Computed values

Task: estimate the GGA-PBEsol result for a neutral Si-on-W antisite (next to 2 Ge and 8 Si) in W2Si3Ge in Amm2 (36-atom cell).
Answer: DOS within ~0.4 eV of EF 0.243 states/eV per atom

Q: What does GGA-PBEsol give for Ni6GaSi in P4/mmm (remark: doubtful)?
A: The DOS within ~0.4 eV of EF is 0.727 states/eV per atom and the electron spin polarization in an energy window around EF is -18.11 %.

Q: What does optB88-vdW give for O9RuSr3TiZr in P3m1, no. 156?
A: The DOS within ~0.4 eV of EF is 0.217 states/eV per atom, the electron spin polarization in an energy window around EF is -58.64 % and the largest local magnetic moment (spin contribution) is 1.306 Bohr magnetons.

Q: What does GGA-PBEsol give for C at the N position (CN) (next to 6 W) in tantalum tungsten molybdenum nitride TaW2Mo2N5 in P-6m2, no. 187 (20% C substitution)?
A: The DOS within ~0.4 eV of EF is 0.433 states/eV per atom.

Q: What does r2SCAN meta-GGA give for the calcium tin germanide Ca2SnGe in Amm2, no. 38?
A: The DOS within ~0.4 eV of EF is 0.405 states/eV per atom.

Q: What does DFT-LDA give for N substituting for C (5-fold site) in InAl3C3 in P-6m2 (4.76% N)?
A: The DOS within ~0.4 eV of EF is 0.238 states/eV per atom.

Q: What does r2SCAN+SOC give for zinc-blende BiGa?
A: The DOS within ~0.4 eV of EF is 0.107 states/eV per atom.

Q: What does r2SCAN meta-GGA give for the Mn-Fe-Pt-Ni compound MnFePtNi5 in Immm, no. 71?
A: The DOS within ~0.4 eV of EF is 0.524 states/eV per atom, the electron spin polarization in an energy window around EF is -38.64 % and the largest local magnetic moment (spin contribution) is 3.576 Bohr magnetons.

Q: What does DFT-LDA give for Bi at the Si position (BiSi) (next to 3 Mo, 5 Si and 2 W) in tungsten molybdenum silicide WMoSi4 in P21/m, no. 11 (12.5% Bi substitution)?
A: The DOS within ~0.4 eV of EF is 0.253 states/eV per atom.

Task: estimate the GGA-PBEsol result for GeSiTi2 in C2/m, no. 12.
Answer: DOS within ~0.4 eV of EF 0.579 states/eV per atom, isotropic shear modulus μ (Hill approximation) 58.97 GPa, E_VRH 154.2 GPa and Voigt-Reuss-Hill Poisson ratio ν_VRH 0.308

Q: What does r2SCAN meta-GGA give for Pt3Fe in P4/mmm?
A: The DOS within ~0.4 eV of EF is 0.715 states/eV per atom and the largest local magnetic moment (spin contribution) is 3.632 Bohr magnetons.
When Pt3Fe (Cu3Au type, Pm-3m) is measured, the ordered moment is 3.3 μB (for Fe, 0 K, saturation moment).

Task: estimate the GGA-PBE result for a neutral Pb vacancy (next to 4 C) in Pb4C3Ge in P-4m2 (32-atom cell) (remark: doubtful).
Answer: DOS within ~0.4 eV of EF 0.238 states/eV per atom

Q: What does GGA-PBEsol give for a neutral Zr-site vacancy (VZr) in MgCu2-type W2Zr (24-atom supercell)?
A: The DOS within ~0.4 eV of EF is 0.760 states/eV per atom.

Task: estimate the r2SCAN meta-GGA result for the tungsten ruthenium nitride WRuN in P4/nmm, no. 129.
Answer: DOS within ~0.4 eV of EF 0.656 states/eV per atom

Q: What does PBE+D3(BJ) give for the niobium tungsten molybdenum sulfide NbWMo2S8 in Pmm2, no. 25?
A: The DOS within ~0.4 eV of EF is 0.240 states/eV per atom.

Task: estimate the GGA-PBE result for the niobium molybdenum vanadium sulfide NbMoV2S8 in Pmmm, no. 47.
Answer: DOS within ~0.4 eV of EF 0.717 states/eV per atom, electron spin polarization in an energy window around EF 11.65 % and largest local magnetic moment (spin contribution) 0.524 Bohr magnetons

Q: What does GGA-PBEsol give for a neutral Sr-site vacancy (VSr) (8-fold site) in bilayer iridate Ir2O7Sr3 in Ccce, no. 68 (48-atom supercell) (remark: doubtful)?
A: The DOS within ~0.4 eV of EF is 0.570 states/eV per atom.

Q: What does PW91 give for substitutional Al (AlOs) in hexagonal close-packed Os (1/36 substitution) (remark: doubtful)?
A: The DOS within ~0.4 eV of EF is 0.615 states/eV per atom.

Q: What does LDA+SOC give for the zirconium vanadium silicide ZrV2Si6 in C222, no. 21?
A: The DOS within ~0.4 eV of EF is 0.359 states/eV per atom.

Task: estimate the RPBE result for a neutral O-site vacancy (VO) (site 2 of 3) in ruthenium iridium oxide RuIr3O8 in Cmmm, no. 65 (24-atom supercell).
Answer: DOS within ~0.4 eV of EF 0.491 states/eV per atom

Task: estimate the AM05 result for C at the N position (CN) in AlAsGaN in Pmm2, no. 25 (25% C substitution).
Answer: DOS within ~0.4 eV of EF 0.183 states/eV per atom

Q: What does DFT-LDA give for the vanadium selenide VSe2 in P-3m1, no. 164 (ε_biaxial = +1.5%, strain plane (0001))?
A: The DOS within ~0.4 eV of EF is 0.721 states/eV per atom and the largest local magnetic moment (spin contribution) is 0.057 Bohr magnetons.

Task: estimate the GGA-PBEsol result for the Ni-Cu-Al compound Ni5CuAl6 in Cmmm, no. 65.
Answer: DOS within ~0.4 eV of EF 0.345 states/eV per atom

Q: What does RPBE give for vanadium at the Cr position in chromium boride CrB4 in Immm, no. 71 (25% V substitution)?
A: The DOS within ~0.4 eV of EF is 0.190 states/eV per atom.

Q: What does PBE+D3(BJ) give for a neutral Se-on-W antisite in NbWSe4 in P-6m2 (24-atom cell)?
A: The DOS within ~0.4 eV of EF is 0.540 states/eV per atom.

Q: What does DFT-LDA give for Sb substituting for Se (site 3 of 3) in Pt2SSe3 in P3m1 (8.33% Sb) (remark: doubtful: the average over energy may be far from the value at the Fermi level itself, and can even change the other way)?
A: The DOS within ~0.4 eV of EF is 0.250 states/eV per atom.

Q: What does r2SCAN meta-GGA give for a neutral Si antisite on the Ti site (SiTi) in C54-Si2Ti (36-atom supercell)?
A: The DOS within ~0.4 eV of EF is 0.374 states/eV per atom.

Q: What does GGA-PBEsol give for CGe3 in P3m1, no. 156?
A: The DOS within ~0.4 eV of EF is 0.210 states/eV per atom.

Task: estimate the r2SCAN meta-GGA result for CGe3Si6Sn2 in Cm, no. 8 (remark: doubtful).
Answer: DOS within ~0.4 eV of EF 0.093 states/eV per atom

Q: What does GGA-PBE give for CGeSiSn in Pm, no. 6?
A: The DOS within ~0.4 eV of EF is 0.105 states/eV per atom.

Task: estimate the TPSS result for Nb at the W position (NbW) (3-fold site) in C3SiTi2W2 in P-3m1, no. 164 (25% Nb substitution).
Answer: DOS within ~0.4 eV of EF 0.380 states/eV per atom

Q: What does PW91 give for Ga at the Tl position (GaTl) in Tl-Pb compound TlPb in R-3m, no. 166 (25% Ga substitution)?
A: The DOS within ~0.4 eV of EF is 0.439 states/eV per atom.